Simulation summary

Task: estimate the r²SCAN result for La2CoAg in P21/m (+0.75% uniaxial strain along [010]).
Answer: volume 25 Å3/atom

Q: What does HSE give for CaPtSi3 in Cmmm, orthorhombic?
A: The mean density of states in a window of roughly ±0.2 eV centred on E_F is 0.243 states/eV per atom.

Q: What does CHGNet 0.3.0 (machine-learned potential) give for PuCoC2 in Amm2?
A: The wavenumber of the lowest-lying optical phonon at the Brillouin zone centre (negative if imaginary) is 113.7 cm^-1.

Q: What does GGA-PBEsol give for Ba2GaNbO6 in P4/mmm, tetragonal (remark: doubtful)?
A: The ⟨ε_∞⟩ is 5.513 and the mean long-wavelength refractive index is 2.348.

Q: What does HSE give for GaAl2As3 in P3m1, trigonal (+3.6% biaxial strain in the (0001) plane)?
A: The computed direct gap E_g,dir is 1.336 eV, the orientationally averaged effective hole mass (harmonic average) is 0.206 m0 and the ⟨σ_∥⟩ (tension positive) is 5.525 GPa.

Q: What does HSE06+BSE give for SrPO3 in I4/mmm, tetragonal?
A: The optical reflectivity at a wavelength of 589 nm is 19.07 % and the index of refraction at 589 nm is 2.551.

Q: What does HSE06+D3 give for COSe in R3m (+3% biaxial strain in the (10-10) plane)?
A: The computed energy band gap is 5.4 eV.

Q: What does r2SCAN+D3(BJ) give for Cl in I-43m, cubic?
A: The orientationally averaged effective hole mass (harmonic average) is 2.187 m0.

Q: What does TASK give for LuCo3CuC in P6/mmm?
A: The mean density of states in a window of roughly ±0.4 eV centred on E_F is 0.887 states/eV per atom.

Task: estimate the r²SCAN result for V2AlC MAX phase in P63/mmc, hexagonal (+0.75% biaxial strain in the (10-10) plane).
Answer: volume 12 Å3/atom

Q: What does PET-MAD-S 1.6 (machine-learned potential) give for LaAgF4 in P4/mmm, tetragonal?
A: The volume is 16 Å3/atom.

Task: estimate the r²SCAN result for ZrV2S in Cmcm.
Answer: bulk modulus B 176 GPa

Q: What does r²SCAN give for Mg2NbO3 in P-3m1, trigonal (on the lattice of Mg2VO3)?
A: The average nearest-neighbor distance is 2.044 angstrom and the average distance from the Nb site to its 6 nearest neighbors is 2.245 angstrom.

Task: estimate the r²SCAN result for LiGa3As2Se2 in P-4m2.
Answer: effective mass of electrons 0.11 m0

Q: What does PET-OMAD-S (machine-learned potential) give for W2Si3 in C2/m, monoclinic?
A: The volume is 15 Å3/atom.

Q: What does r²SCAN give for CsAlSe2 in C2/c, monoclinic?
A: The volume is 35 Å3/atom.

Q: What does PET-OMat-S (machine-learned potential) give for CoAg2Al2 in Imm2, orthorhombic (remark: without LO-TO splitting)?
A: The highest phonon wavenumber at q = 0 (without LO–TO splitting) is 338 cm^-1.

Q: What does HSEsol give for Sc2TaCo in Imm2 (+2% biaxial strain in the (010) plane)?
A: The computed energy band gap is 0.0 eV.

Q: What does HSE give for Ti3MoRu3Co in P4mm, tetragonal (+1% biaxial strain in the (100) plane) (remark: doubtful)?
A: The volume is 14 Å3/atom.

Task: estimate the r²SCAN result for Ti4TaAl5 in P4/mmm, tetragonal (+1.6% biaxial strain in the (001) plane).
Answer: length of lattice vector a 2.857 angstrom, c-axis lattice parameter 20.14 angstrom, mass per unit volume 5.125 g/cm³, average nearest-neighbor distance 2.844 angstrom, shortest Ta nearest-neighbour distance 2.857 angstrom and largest Ta–ligand distance in the first coordination shell 2.884 angstrom

Q: What does GGA-PBEsol give for Ni2CoSi in F-43m, cubic?
A: The wavenumber of the lowest-lying optical phonon at the Brillouin zone centre (negative if imaginary) is 198.0 cm^-1.

Q: What does LAK give for SiSeS in P4/mbm?
A: The mean density of states in a window of roughly ±0.4 eV centred on E_F is 0.153 states/eV per atom.

Q: What does DFT-LDA give for Ta8AlP3 in P422, tetragonal?
A: The computed energy band gap is 0.0 eV.

Task: estimate the r2SCAN+D4 result for C18H10Cl2O2S2 in P-1, triclinic (at 1 GPa) (remark: doubtful).
Answer: orientationally averaged effective hole mass (harmonic average) 4.496 m0